Simulation summary

wz-GaN with Sc on 41.7% of all cation sites, ordered into alternate cation layers along c, stress-free, Ga28Sc20N48 cell, single domain by r2SCAN+rVV10 (remark: not checked against measurements) → C11 277 GPa, C12 128 GPa, C13 122 GPa, C33 232 GPa, C44 61 GPa
Pca2₁ Hf0.5Zr0.5O2 with 6.25% La on cation sites, compensated by vacancies on 1.56% of O sites, (001) film at 0% biaxial strain, one quasi-random Hf15Zr15La2O63 cell, single domain, axis 1 the long one and 3 along the polarization as counted from fluorite by DFT-r2SCAN (remark: not checked against measurements) → C11 334 GPa, C22 362 GPa, C33 367 GPa, C23 122 GPa, C13 103 GPa, C12 129 GPa
polar orthorhombic (Pca21) Hf0.5Zr0.5O2 with Ba on 3.12% of the cation sites and compensating vacancies on 1.56% of the O sites, (001) film at 0% biaxial strain, one quasi-random Zr16Hf15BaO63 cell, single domain, axis 1 the long one and 3 along the polarization as counted from fluorite by DFT (LDA) (remark: not checked against measurements) → C11 393 GPa, C22 367 GPa, C33 363 GPa, C23 123 GPa, C13 125 GPa, C12 155 GPa
wurtzite-type GaN with lanthanum substituted on 33.3% of the cation sites, (0001) film at -1% biaxial strain, one quasi-random Ga32La16N48 cell, single domain by DFT-PBEsol (remark: not checked against measurements) → C11 167 GPa, C12 96 GPa, C13 95 GPa, C33 213 GPa, C44 33 GPa
wurtzite-type AlN with scandium substituted on 41.7% of the cation sites, stress-free, one quasi-random Al28Sc20N48 cell, single domain by r2SCAN+rVV10 → C11 298 GPa, C12 153 GPa, C13 139 GPa, C33 168 GPa, C44 103 GPa
wurtzite AlN with Ca on 16.7% of the cation sites and Si on 16.7% of the cation sites, (0001) film at -3% biaxial strain, one quasi-random Al32Ca8Si8N48 cell, single domain by r2SCAN+rVV10 (remark: not checked against measurements) → C11 349 GPa, C12 158 GPa, C13 106 GPa, C33 347 GPa, C44 79 GPa
wurtzite AlN:Si with 6.25% cation-site substitution and 2.08% of cation sites vacant for charge compensation, (0001) film at 0% biaxial strain, one quasi-random Al44Si3N48 cell, single domain by DFT-r2SCAN (remark: not checked against measurements) → C11 396 GPa, C12 133 GPa, C13 102 GPa, C33 374 GPa, C44 120 GPa
wurtzite GaN with Zn on 8.33% of the cation sites and Sn on 8.33% of the cation sites, stress-free, one quasi-random Ga40Zn4Sn4N48 cell, single domain by DFT-r2SCAN (remark: not checked against measurements) → C11 337 GPa, C12 128 GPa, C13 95 GPa, C33 361 GPa, C44 89 GPa
polar orthorhombic ZrO2 with Ge substituting for 6.25% of the cations, (111) film at -1% biaxial strain, one quasi-random Zr30Ge2O64 cell, single domain, axis 1 the long one and 3 along the polarization as counted from fluorite by DFT (LDA) (remark: not checked against measurements) → C11 371 GPa, C22 380 GPa, C33 375 GPa, C23 135 GPa, C13 127 GPa, C12 153 GPa
O-substituted wurtzite AlN (anion-site fraction 6.25%) with compensating cation vacancies (cation-site fraction 2.08%), (0001) film at -3% biaxial strain, Al47N45O3 cell, single domain by r2SCAN+rVV10 (remark: not checked against measurements) → C11 446 GPa, C12 180 GPa, C13 109 GPa, C33 452 GPa, C44 104 GPa
wurtzite-type Al0.67Sc0.33N with gallium substituted on 8.33% of the cation sites, (0001) film at -1% biaxial strain, one quasi-random Al28Sc16Ga4N48 cell, single domain by DFT-r2SCAN (remark: not checked against measurements) → C11 317 GPa, C12 154 GPa, C13 132 GPa, C33 241 GPa, C44 92 GPa
wurtzite Al0.75Sc0.25N co-doped with Zn (2.08% of cation sites) and Si (2.08% of cation sites), stress-free, one quasi-random Al34Sc12SiZnN48 cell, single domain by DFT-r2SCAN (remark: not checked against measurements) → C11 329 GPa, C12 144 GPa, C13 126 GPa, C33 257 GPa, C44 103 GPa